compound & symmetry & system & functional & remark & M_tot per cell [μ_B] \\
\hline
VPd3 & Pm-3m & Sn substituting for Pd, 1 in 24 & DFT-PBEsol & not the ground state; doubtful & 12.81 \\